DFT results

Calculations on a neutral Nb vacancy (next to 3 Nb and 5 Ta) in Ta6Nb5 (C2/m) (33-atom cell) with DFT (r2SCAN) yield an average outward breathing displacement of the defect's nearest neighbours of -0.108 Å and a largest displacement of a host atom of 0.190 Å.

With DFT (r2SCAN), we obtain for Hf_{Zr}⁰ (site 3 of 3) in Hf1 N5 Nb1 Zr3 (I4mm, No. 107) (periodic cell with 50 atoms) (remark: doubtful: the cells may differ in a second way, such as a distortion that only some of them made, so their differences needn't come from the stated change) an average outward breathing displacement of the defect's nearest neighbours of -0.040 Å and a largest displacement of a host atom of 0.227 Å.